First-principles data

| formula | space group | case | method | remark | result |
|---|---|---|---|---|---|
| MoOCl₄ on the 2×1 reconstructed Si(100) surface terminated by one Cl per dimer atom | - | adsorbed without dissociation, 0.85/nm² | rev-vdW-DF2//r²SCAN+rVV10 | not checked against measurements; the gap nearly closes, so it's sensitive to the cell and method | ΔE_ads (negative means binding) -0.40 eV |
| ZB GaN:Zn,O (2.08% of cations replaced by Zn, 2.08% of anions by O) | - | stress-free, Ga₄₇ZnN₄₇O SQS supercell, one configuration | DFT-LDA | not checked against measurements | ΔE vs. wurtzite (B4) 10.9 meV per formula unit |
| monoclinic HfO₂ | - | C interstitial defect, charge +1, spin 1/2, about C1 symmetry, nucleus: Hf with 7 O at 2.07 to 2.22 Å and 1 C at 2.39 Å, 2.39 Å from the atom with the most spin | PBEsol on HSE06 geometries | the isotropic part lacks core polarization | isotropic component of the ¹⁷⁷Hf hyperfine tensor -15.1 MHz; ¹⁷⁷Hf dipolar HFC A_dip (A∥ = A_iso + 2A_dip) 4.21 MHz |
| zinc-blende GeSi | F4̄3m | Au atom occupying a Ge lattice site, ordered approximant, net defect charge -1 e | r2SCAN meta-GGA | rough, as its electronic state depends on the k-points; sensitive to a small gap between the defect's levels | radial force constant kr between Au and each of its 3 nearest Si neighbours 7.1 eV/Å²; Au–Si stretching force constant for the 4th nearest Si atom 6.5 eV/Å² |
| amorphous InGaZnO₄ | - | O atom (neighbours Ga at 1.86 Å (which has 4 O), Zn at 1.95 Å (4 O), In at 2.13 Å (6 O); 1.99 Å from the defect) at an O vacancy (charge +2; the missing O was bonded to 2 Ga and 1 Zn; nearest metals Ga at 2.1 Å, Zn at 2.2 Å, Ga at 2.6 Å, Zn at 3.0 Å and In at 3.2 Å) | LAK ΔSCF on r²SCAN geometries | not checked against measurements; a learned potential made the glass; without the cell's charged background, about 0.2 eV higher per unit of positive charge | O 1s chemical shift in binding energy, referenced to the average of all O sites in the defect-free film 0.31 eV |
| amorphous In-Ga-Zn oxide (In:Ga:Zn = 4:1:1) | - | O atom (bonded to 2 In and 1 Ga at 1.82 to 2.17 Å), defect-free, quenched sample 3 | LAK on r²SCAN geometries | such values missed their lab check; a learned potential made the glass | C_Q(¹⁷O) 4.72 MHz |
| Mn at the Σ5 (001) twist grain boundary in fcc Cu | - | one solute atom per 0.64 nm² | RPBE | only its sign in r2SCAN was checked against measurements | solute-induced change in the work of separation per solute atom in the Rice-Wang model, lowest-energy site on either fracture surface (negative = embrittling) 0.23 eV |
| gaseous Sn(CH2Ph)Cl3 | - | name: (benzyl)trichlorotin | ωB97M-V//ωB97X-D3(BJ) | - | positive-ion energy change on relaxing from the neutral's geometry -0.32 eV; energy of the relaxed anion relative to the anion at the neutral geometry -1.44 eV |
| bare Mo(110) | - | N atom (bonded to 2 C and Zr) of intact adsorbed Zr(NMe2)4, coverage 0.89 per nm² | r²SCAN on r²SCAN+rVV10 geometries | - | Bader effective charge of nitrogen in the ground state -1.29 e |
| a-GaZnO (Ga:Zn = 1:5) | - | O atom (neighbours Zn at 1.83 Å (which has 3 O), Zn at 1.90 Å (4 O), Zn at 1.94 Å (4 O); 2.76 Å from the defect) at an O vacancy holding one H (charge +1; as H on metal; the missing O was bonded to 1 Ga and 2 Zn; nearest metals Ga at 1.9 Å, Zn at 2.0 Å, Zn at 2.6 Å, Zn at 2.8 Å and Zn at 2.9 Å) | HSE06 ΔSCF on r²SCAN geometries | not checked against measurements; a learned potential made the glass; includes a lasting rearrangement of the glass; without the cell's charged background, about 0.2 eV higher per unit of positive charge | O 1s chemical shift in binding energy, referenced to the average of all O sites in the defect-free film -0.48 eV |
| α-quartz SiO2 | P3221 | C on O's site, charge 0, spin 1, about C1 symmetry, nucleus: O with 2 Si at 1.60 to 1.61 Å, 2.77 Å from the atom with the most spin | DD-PBE0 on HSE06 geometries | - | ¹⁷O A_iso -5.35 MHz; uniaxial hyperfine constant b of the oxygen-17 nucleus (A∥ = a + 2b) -1.49 MHz; CQ(¹⁷O) -5.13 MHz; integrated spin magnetization in the atom's Voronoi volume 0.020 electrons |
| t-phase HfO₂ (P42/nmc) with 12.5% Al (cation-site basis) and 3.12% compensating O vacancies (O-site basis) | - | lattice-matched to the polar phase's (111) plane under -2% biaxial strain, own minimum-energy orientation, cation disorder from a single Hf₂₈Al₄O₆₂ SQS | DFT (PBEsol) | the same calculation in r2SCAN+rVV10 missed its lab check; the tetragonal cell is distorted, and is tetragonal only on average | mean static relative permittivity at constant strain 24.6; out-of-plane static permittivity at fixed strain, fourfold axis about 55° from the film normal 25.9; minimum principal static dielectric constant (clamped, constant strain) 18.8; intermediate principal static dielectric constant (strain-clamped) 26.3; maximum principal value of the clamped static dielectric tensor (constant strain) 28.8 |